DFT results

1. YbFeIn5 in P4/mmm: MACE-MPA-0 (machine-learned potential) (remark: not the ground state; without LO-TO splitting) top zone-centre optical mode 165 cm-1
2. Pb2ZnSnS4 in R-3m: PET-OMAD-S (machine-learned potential) (remark: without LO-TO splitting) top zone-centre optical mode 249 cm-1
3. PbIn2SnO6 in R-3: SevenNet-0 (machine-learned potential) (remark: without LO-TO splitting) top zone-centre optical mode 509 cm-1
4. CsAg2PS4 in I-42m: PBEsol (remark: without LO-TO splitting) top zone-centre optical mode 509 cm-1
5. Zn7Se5Te2 in R3m: Stillinger-Weber (force field) (remark: without LO-TO splitting) top zone-centre optical mode 326 cm-1
6. ZrCdAl2 in P4/mmm: vdW-DF2 (remark: without LO-TO splitting) top zone-centre optical mode 262 cm-1
7. Fe13Ni in Amm2: PET-OMat-S (machine-learned potential) (remark: without LO-TO splitting) top zone-centre optical mode 310 cm-1
8. V2Sn2S7Se in P3m1: rVV10 (remark: without LO-TO splitting) top zone-centre optical mode 362 cm-1
9. WNi4Al in F-43m: MACE-MPA-0 (machine-learned potential) (remark: without LO-TO splitting) top zone-centre optical mode 384 cm-1
10. ScBiO4 in Cmmm: MACE-MPA-0 (machine-learned potential) (remark: without LO-TO splitting) top zone-centre optical mode 605 cm-1
11. Y3Li4Ge4 in Immm: PET-OMat-S (machine-learned potential) (remark: without LO-TO splitting) top zone-centre optical mode 456 cm-1
12. KBaP in F-43m: CAM-B3LYP (remark: without LO-TO splitting) top zone-centre optical mode 176 cm-1
13. Ni4IrCu2 in C2/m: PET-OMat-S (machine-learned potential) (remark: without LO-TO splitting) top zone-centre optical mode 270 cm-1
14. Cd3HgS2Se2 in R3m: PBEsol (remark: without LO-TO splitting) top zone-centre optical mode 285 cm-1
15. Fe3CoNi2 in C2/m: PBEsol (remark: without LO-TO splitting) top zone-centre optical mode 310 cm-1
16. K2HfTaO6 in P4/mmm: PBEsol (remark: without LO-TO splitting) top zone-centre optical mode 807 cm-1